{"formula": "CoPd2", "sg": "Immm", "case": "↑↑↓↓ spin order", "xc": "BEEF-vdW", "magnetic moment [μB/atom]": 0.00}
{"formula": "HfNbSe2Te2", "sg": "C2/m", "case": "(100)-plane biaxial strain: +1%", "xc": "HSE06", "density of states within about 0.2 eV of the Fermi level [states/eV per atom]": 0.313}
{"formula": "HfSe2", "sg": "R-3m", "xc": "r2SCAN+D3(BJ)", "formation energy [eV/atom]": -1.56}
{"formula": "TaNi2Zn3", "sg": "P4/mmm", "xc": "HSE06", "calculated band gap [eV]": 0.00}
{"formula": "CaLa2Zn6", "sg": "P6/mmm", "case": "+0.75% uniaxial strain along [0001]", "xc": "r²SCAN", "lattice constant a [Å]": 7.825, "lattice constant c [Å]": 3.827, "density [g/cm³]": 5.811, "mean distance to the nearest neighbour [Å]": 2.791, "shortest distance from Ca to its first shell of neighbours [Å]": 3.204, "longest distance from Ca to its first shell of neighbours [Å]": 3.204}
{"formula": "FeNiPt10", "sg": "P2/m", "xc": "r²SCAN", "remark": "not the ground state", "volume [Å³/atom]": 15.1}
{"formula": "Al4CoPd3Sr2", "sg": "P-4m2", "xc": "GGA-PBEsol", "volume [Å³/atom]": 19.1}
{"formula": "cubic SrSnO3", "sg": "Pm-3m", "case": "-1.5% biaxial strain in the (111) plane", "xc": "AM05", "remark": "doubtful", "hole mass (harmonic mean over directions) [m_e]": 1.000}